crystal & system & theory & remark & result \\
\hline
an O vacancy with added H near the interface of amorphous La2O3 on amorphous SiO2 & 6.1 Å into the amorphous La2O3 from interface 1 & r2SCAN meta-GGA & one site in one model; the passivant doesn't stay bonded at the defect; includes a wider rearrangement of the stack; its depth differs with its charge; the same calculation in HSE06 missed its lab check & transition level above valence band of amorphous La2O3 (+3/+1) 2.18 eV \\
an O vacancy near the interface of amorphous La2O3 on amorphous HfO2 & 1.5 Å into the amorphous La2O3 from interface 2, at a site bonded to 1 Hf + 2 La & HSE06 hybrid DFT & one site in one model; the glass itself may hold the carrier; a lower structure may be missing; this method missed its lab check & transition level above valence band of amorphous La2O3 (+2/+1) 3.78 eV; transition level below conduction band of amorphous La2O3 (+2/+1) 0.95 eV; transition level above valence band of amorphous HfO2 (+2/+1) 4.51 eV; transition level below conduction band of amorphous HfO2 (+2/+1) 1.04 eV \\